{"compound": "InGaZnO4 (amorphous)", "system": "In atom (bonded to 5 O; 3.05 Å from the defect) at an O vacancy holding two H (charge 0; as two H on metals; the missing O was bonded to 2 Ga and 1 Zn; nearest metals Ga at 1.9 Å, Zn at 2.1 Å, Ga at 2.5 Å, Ga at 3.1 Å and Zn at 3.4 Å)", "method": "HSE06 on r2SCAN geometries", "remark": "such values missed their lab check, which had only other elements; a learned potential made the glass", "indium-115 quadrupolar coupling C_Q [MHz]": 141}
{"compound": "amorphous In-Ga-Zn-O (In:Ga:Zn = 2:3:1)", "system": "In atom (with a share of the trapped electrons; neighbours O at 2.11, 2.16 and 2.21 Å; nearest metal Ga at 2.68 Å; 3.5 Å from the defect) at interstitial H (charge -1; as a hydroxyl; nearest metals Ga at 2.4 Å, In at 2.6 Å, Ga at 2.6 Å, In at 3.0 Å and Zn at 3.1 Å)", "method": "r²SCAN", "remark": "such values missed their lab check, which had only other elements; a learned potential made the glass; metals trap two of the electrons, and in HSE06 such forms are almost never as stable as charge +1", "indium-115 quadrupolar coupling C_Q [MHz]": -341, "quadrupole asymmetry parameter η": 0.59}
{"compound": "a-In-Zn-O (cation ratio In:Zn = 1:3)", "system": "In atom (bonded to 5 O; 1.98 Å from the defect) at an O vacancy (charge +2; the missing O was bonded to 1 In and 3 Zn; nearest metals Zn at 1.7 Å, In at 2.0 Å, Zn at 2.6 Å, Zn at 3.1 Å and Zn at 3.2 Å)", "method": "r²SCAN", "remark": "such values missed their lab check, which had only other elements; a learned potential made the glass; the sign means little, as η is near 1", "indium-115 quadrupolar coupling C_Q [MHz]": 59, "quadrupole asymmetry parameter η": 0.96}
{"compound": "a-In-Ga-O (cation ratio In:Ga = 3:1)", "system": "In atom (bonded to 5 O; 3.71 Å from the defect) at an O vacancy holding one H (charge +1; as H on metal; the missing O was bonded to 3 In; nearest metals In at 2.0 Å, In at 2.1 Å, In at 2.2 Å, In at 3.7 Å and In at 3.7 Å)", "method": "LAK on r2SCAN geometries", "remark": "such values missed their lab check, which had only other elements; a learned potential made the glass", "indium-115 quadrupolar coupling C_Q [MHz]": 145}
{"compound": "a-In-Zn-O (cation ratio In:Zn = 5:1)", "system": "In atom (bonded to 6 O at 2.08 to 2.31 Å), defect-free, quenched sample 2", "method": "r²SCAN", "remark": "such values missed their lab check, which had only other elements; a learned potential made the glass", "indium-115 quadrupolar coupling C_Q [MHz]": -286, "quadrupole asymmetry parameter η": 0.23}
{"compound": "amorphous In-Ga-Zn-O (In:Ga:Zn = 3:1:2)", "system": "In atom (bonded to 6 O at 2.07 to 2.36 Å), defect-free, quenched sample 6", "method": "r²SCAN", "remark": "such values missed their lab check, which had only other elements; a learned potential made the glass", "indium-115 quadrupolar coupling C_Q [MHz]": 138, "quadrupole asymmetry parameter η": 0.72}
{"compound": "amorphous In-Ga-Zn-O (In:Ga:Zn = 3:2:1)", "system": "In atom (bonded to 6 O; 3.67 Å from the defect) at an O vacancy holding one H (charge +1; as H on metal; the missing O was bonded to 2 In, 1 Ga and 1 Zn; nearest metals Ga at 1.9 Å, Zn at 2.5 Å, In at 2.7 Å, In at 3.1 Å and In at 3.6 Å)", "method": "r²SCAN", "remark": "such values missed their lab check, which had only other elements; a learned potential made the glass", "indium-115 quadrupolar coupling C_Q [MHz]": 199, "quadrupole asymmetry parameter η": 0.52}
{"compound": "a-In-Zn-O (cation ratio In:Zn = 2:1)", "system": "In atom (bonded to 6 O at 2.05 to 2.37 Å), defect-free, quenched sample 1", "method": "r²SCAN", "remark": "such values missed their lab check, which had only other elements; a learned potential made the glass; the sign means little, as η is near 1", "indium-115 quadrupolar coupling C_Q [MHz]": 225, "quadrupole asymmetry parameter η": 0.98}
{"compound": "a-In-Zn-O (cation ratio In:Zn = 1:1)", "system": "In atom (neighbours O at 2.15, 2.17, 2.19 and 2.24 Å; H at 1.80 Å; nearest metal Zn at 2.96 Å; 1.8 Å from the defect) at interstitial H (charge -1; as H on metal; nearest metals In at 1.8 Å, Zn at 2.3 Å, Zn at 2.7 Å, Zn at 2.9 Å and Zn at 3.0 Å)", "method": "r²SCAN", "remark": "such values missed their lab check, which had only other elements; a learned potential made the glass; usually not the lowest form at this charge; includes a lasting rearrangement of the glass", "indium-115 quadrupolar coupling C_Q [MHz]": 226, "quadrupole asymmetry parameter η": 0.62}
{"compound": "amorphous In-Ga oxide (In:Ga = 1:1)", "system": "In atom (bonded to 5 O; 3.31 Å from the defect) at interstitial H (charge -1; as a hydroxyl; nearest metals In at 2.7 Å, In at 2.7 Å, Ga at 2.9 Å, In at 3.0 Å and In at 3.0 Å)", "method": "LAK on r2SCAN geometries", "remark": "such values missed their lab check, which had only other elements; a learned potential made the glass; metals trap two of the electrons, and in HSE06 such forms are almost never as stable as charge +1", "indium-115 quadrupolar coupling C_Q [MHz]": 175}
{"compound": "amorphous In-Ga-Zn-O (In:Ga:Zn = 10:1:1)", "system": "In atom (bonded to 5 O; to 4 O without the defect; 3.19 Å from the defect) at an O vacancy holding two H (charge +2; as one H on metal and a hydroxyl; the missing O was bonded to 3 In; nearest metals In at 1.8 Å, In at 2.3 Å, In at 2.3 Å, In at 3.2 Å and In at 3.6 Å)", "method": "LAK on r2SCAN geometries", "remark": "such values missed their lab check, which had only other elements; a learned potential made the glass", "indium-115 quadrupolar coupling C_Q [MHz]": 200}
{"compound": "amorphous In-Ga-Zn-O (In:Ga:Zn = 4:1:1)", "system": "In atom (bonded to 5 O at 2.05 to 2.19 Å) (the lower in coupling of 2 such), defect-free, quenched sample 4", "method": "LAK on r2SCAN geometries", "remark": "such values missed their lab check, which had only other elements; a learned potential made the glass", "indium-115 quadrupolar coupling C_Q [MHz]": -188}
{"compound": "In2O3 (amorphous)", "system": "In atom (bonded to 4 O; to 5 O without the defect; 3.70 Å from the defect) at an O vacancy (charge 0; the missing O was bonded to 4 In; nearest metals In at 1.8 Å, In at 2.0 Å, In at 2.6 Å, In at 3.0 Å and In at 3.7 Å)", "method": "LAK on r2SCAN geometries", "remark": "such values missed their lab check, which had only other elements; a learned potential made the glass; it may ionize in a larger cell", "indium-115 quadrupolar coupling C_Q [MHz]": 206}
{"compound": "amorphous In-Ga-Zn-O (In:Ga:Zn = 1:1:2)", "system": "In atom (bonded to 5 O at 2.04 to 2.30 Å), defect-free, quenched sample 4", "method": "LAK on r2SCAN geometries", "remark": "such values missed their lab check, which had only other elements; a learned potential made the glass", "indium-115 quadrupolar coupling C_Q [MHz]": 317}
{"compound": "a-In-Ga-O (cation ratio In:Ga = 2:1)", "system": "In atom (bonded to 5 O; 2.16 Å from the defect) at an O vacancy (charge +2; the missing O was bonded to 3 In and 1 Ga; nearest metals Ga at 2.1 Å, In at 2.2 Å, In at 2.6 Å, In at 2.6 Å and Ga at 3.3 Å)", "method": "LAK on r2SCAN geometries", "remark": "such values missed their lab check, which had only other elements; a learned potential made the glass", "indium-115 quadrupolar coupling C_Q [MHz]": 204}
{"compound": "amorphous In-Ga-Zn-O (In:Ga:Zn = 2:2:1)", "system": "In atom (bonded to 6 O at 2.06 to 2.45 Å) (the lower in coupling of 2 such), defect-free, quenched sample 6", "method": "LAK on r2SCAN geometries", "remark": "such values missed their lab check, which had only other elements; a learned potential made the glass", "indium-115 quadrupolar coupling C_Q [MHz]": -196}